First-principles data

PET-OMAD-S (machine-learned potential) gives substitutional Sn on the Sb site (next to 1 Al, 2 Ga and 1 In) in InGa₄AlSb₆ [#3] (site fraction 1/24) a substitutional energy of 0.68 eV.
PET-OMat-S (machine-learned potential) gives Co substituting for Fe (8-fold site) in Fe5Al6 [C2/m] (1 in 15) a substitutional energy of -0.65 eV.
DFT-r2SCAN predicts that substitutional Ru on the vanadium site in Mg₃V₂O₈ [#64] (site fraction 1/4) has a substitutional energy of 7.34 eV.
DFT-HSE06 gives Ag substituting for Zn in Zn2WO4 [C2/c] (1 in 8) a substitutional energy of 1.29 eV.
mBEEF gives substitutional Hg on the Zn site in MnZnGa₂ [#123] (site fraction 1/8) (remark: doubtful: it includes the strain energy of another functional's geometry) a substitutional energy of 0.81 eV.
DFT-PBEsol gives substitutional Ag on the Au site in BaAuZn₂Ge [#107] (site fraction 1/5) a substitutional energy of 0.77 eV.
DFT-r2SCAN gives substitutional Nb on the Mo site (site 1 of 2) in TaWMo₂Se₈ [#8] (site fraction 1/4) (remark: doubtful: it includes the strain energy of another functional's geometry) a substitutional energy of -0.69 eV.
DFT-PBEsol predicts that substitutional Ta on the Hf site in HfIrAl₅ [#123] (site fraction 1/4) has a substitutional energy of 1.20 eV.
DFT-PBEsol predicts that As substituting for Al in TiCu2Al [Fm-3m] (1 in 8) has a substitutional energy of 1.41 eV.
r2SCAN+rVV10 gives substitutional Mo on the Ta site in C14 TaCo₂ [#194] (site fraction 1/12) a substitutional energy of 0.28 eV.
PET-OMAD-S (machine-learned potential) predicts that substitutional Zn on the Ga site (4-fold site) in La₂Pd₄Ga₃Si [#21] (site fraction 1/9) (remark: doubtful: it relaxed to a cell whose proportions differ from the given one's by over 8%) has a substitutional energy of 0.20 eV.
MACE-MPA-0 (machine-learned potential) gives substitutional In on the Ti site in L12 TiPt₃ [#221] (site fraction 1/8) a substitutional energy of 1.45 eV.
DFT-PBEsol predicts that substitutional Au on the In site (site 2 of 2) in epsilon-InSe (site fraction 1/16) (remark: doubtful: it includes the strain energy of another functional's geometry) has a substitutional energy of 1.67 eV.
DFT-HSE06 predicts that Si substituting for N in r-BN [R3m] (1 in 32) (remark: doubtful: it includes the strain energy of another functional's geometry) has a substitutional energy of 8.09 eV.
MS0 predicts that Ge substituting for P in HfP2S6 [Fdd2] (1 in 8) (remark: doubtful: it includes the strain energy of another functional's geometry) has a substitutional energy of 1.50 eV.
optB86b-vdW predicts that H substituting for O in Ba3SiO [Imma] (1 in 6) (remark: doubtful: it includes the strain energy of another functional's geometry) has a substitutional energy of 5.27 eV.